r2SCAN+rVV10 run on a free-standing (111) film of 5 cation layers cut from monoclinic (P21/c) Hf0.5Zr0.5O2, Hf and Zr in alternate planes, with 4 × (O added as a peroxide) on each face per 49 Å² cell (remark: not checked against measurements) finished: mean d(M–O_3c) on the higher-E_vac face = 2.06 angstrom, mean Bader charge q_B of oxygen with 3 cation neighbours at the face where the vacuum level is higher = -1.28 e, mean d(M–O_4c) on the higher-E_vac face = 2.23 angstrom, mean Bader charge q_B of oxygen with 4 cation neighbours at the face where the vacuum level is higher = -1.36 e, mean bond length of peroxide O bound to 1 cation (at the face with the higher vacuum level) = 2.05 Å, mean Bader charge of peroxide O bound to 1 cation (at the face with the higher vacuum level) = -0.56 e
r2SCAN+rVV10 run on a free-standing (101) film of 8 cation layers cut from polar orthorhombic (Pca21) ZrO2, polar axis c, with 4 H2O taken up on each face and 1 × (H⁺ taken off on the positive face and H⁺ added on the negative face) per 37 Å² cell (remark: not checked against measurements) finished: average M–O_3c bond length on the positive polar face = 2.12 angstrom, average Bader charge on O atoms bonded to 3 cations at the positively polarized surface = -1.30 e, mean metal–OH distance for OH bonded to 1 metal atom at the positive polar face = 2.13 angstrom, average Bader charge of OH coordinated to 1 cation on the positively polarized surface = -0.69 e, avg. OH–cation bond length (CN 2, positive polar face) = 2.17 angstrom, average Bader charge of OH coordinated to 2 cations on the positively polarized surface = -0.71 e
r2SCAN+rVV10 run on unsupported (011) nanosheet comprising 8 cationic layers of orthorhombic Pca21-HfO₂, polar axis c, with 3 H2O taken up on each face per 37 Å² cell (remark: not checked against measurements) finished: average M–O_3c bond length on the positive polar face = 2.08 angstrom, average Bader charge on O atoms bonded to 3 cations at the positively polarized surface = -1.30 e, mean metal–OH distance for OH bonded to 1 metal atom at the positive polar face = 2.10 angstrom, average Bader charge of OH coordinated to 1 cation on the positively polarized surface = -0.70 e, avg. OH–cation bond length (CN 2, positive polar face) = 2.17 angstrom, average Bader charge of OH coordinated to 2 cations on the positively polarized surface = -0.71 e